DFT results

Q: What does DFT (r2SCAN) give for TiIrSn [Pnma]?
A: The Ir–Sn nearest-neighbor distance is 2.66 angstrom and the Ti–Ir nearest-neighbor distance is 2.67 angstrom.

Q: What does r²SCAN+U give for NiMnV4O12 [#5]?
A: The elastic constant C46 is -4.4 GPa.